Calculated properties

wurtzite-type GaN with erbium substituted on 33.3% of the cation sites, cell and ions relaxed to zero stress, single Ga₃₂Er₁₆N₄₈ SQS cell by r2SCAN (remark: the same calculation in r2SCAN+rVV10 missed its lab check) → optical dielectric constant normal to the c-axis 5.92, optical dielectric constant along the c-axis 6.01